DFT results

1. Zn6S5Se in P3m1, Ga substituting for Zn (site 4 of 6), 1 in 18: PBE calculated widest DOS gap near the Fermi level E_F 1.135 eV, calculated occupied-unoccupied gap 0.000 eV
2. Al2BP3 in No. 119, neutral vacancy on the B sublattice, supercell of 30 atoms: PBE+D3(BJ) calculated widest DOS gap near the Fermi level E_F 0.958 eV, calculated occupied-unoccupied gap 0.000 eV
3. Na3AsS4 in No. 217, As-site Sn, 1/4 substitution: PW91 calculated widest DOS gap near the Fermi level E_F 1.525 eV, calculated occupied-unoccupied gap 0.000 eV
4. Cd3Hg2S4Se in No. 8, neutral native S interstitial, supercell of 30 atoms: HSE06 (remark: doubtful) calculated widest DOS gap near the Fermi level E_F 0.894 eV
5. In2Ga5P7 in No. 44, Ga-site Hg (site 1 of 3), 10% Hg doping: LDA calculated widest DOS gap near the Fermi level E_F 0.797 eV, calculated occupied-unoccupied gap 0.000 eV
6. Rb2MnS2 in No. 72, Rb-site Ba, 25% Ba doping: PBE calculated widest DOS gap near the Fermi level E_F 0.502 eV, calculated occupied-unoccupied gap 0.187 eV
7. WSeTe in No. 6, neutral vacancy on the W sublattice (next to 5 Se and 1 Te), supercell of 24 atoms: HSE06 calculated widest DOS gap near the Fermi level E_F 0.460 eV, calculated occupied-unoccupied gap 0.460 eV
8. ordered Mg0.5Zn0.5Se in No. 186, Mg-site Sb, 25% Sb doping: vdW-DF-C09 (remark: doubtful) calculated widest DOS gap near the Fermi level E_F 0.349 eV
9. 2H-LiNbS2: HSE06 calculated widest DOS gap near the Fermi level E_F 1.198 eV, calculated occupied-unoccupied gap 1.198 eV
10. Zr2GeSiO8 in No. 82: PBEsol calculated widest DOS gap near the Fermi level E_F 3.899 eV, calculated occupied-unoccupied gap 3.899 eV
11. MgHfSi2O7 in C2, Al substituting for Si, 1 in 6: HSEsol calculated widest DOS gap near the Fermi level E_F 4.679 eV, calculated occupied-unoccupied gap 1.706 eV, total magnetic moment per cell 1 μB, largest on-site spin moment 0.386 μB
12. BaCu2S2 in No. 139, Ba-site Cs, 1/5 substitution: PBE calculated widest DOS gap near the Fermi level E_F 0.807 eV, calculated occupied-unoccupied gap 0.000 eV; vs measured: undoped BaCu2S2 (α, Pnma): band gap = 2.3 eV